ordered Mg0.25Zn0.75Se (P-43m), calcium substituting for magnesium, ordered phase of the alloy by r²SCAN → distance from the Ca atom to its nearest neighbour, Se (charge 0) 2.77 Å, displacement of the Ca atom from the lattice site (charge 0) 0.02 Å
arsenic(III) selenide (As2Se3) (C2/m), calcium substituting for arsenic, 4i Wyckoff site, 6 Se neighbours, mean distance 2.68 Å by DD-RSH-CAM → distance from the Ca atom to its nearest neighbour, Se (charge -1) 2.85 Å, displacement of the Ca atom from the lattice site (charge -1) 0.19 Å